With hybrid DFT (HSE06), we obtain for the (100) surface of AgGaGeO4 (I-4) (ending in O over O and AgGaGe, from the bulk band edges) an ionization potential of 8.66 eV.
With DFT (r2SCAN), we obtain for the (1 3 1) surface of Ti3Mn2RuSi3 (Amm2, orthorhombic) (terminated by MnSi over Ti and, on the other side, terminated by 2 Si over 2 Ti) a mean surface energy of 2.07 J/m² and a mean tensile surface stress averaged over directions of 0.6 N/m.